1. antipolar orthorhombic (Pbca) HfO2 with Eu on 12.5% of the cation sites and compensating vacancies on 3.12% of the O sites, stress-free, one quasi-random Hf28Eu4O62 cell: r2SCAN+rVV10 cell volume per cation 34.02 Å^3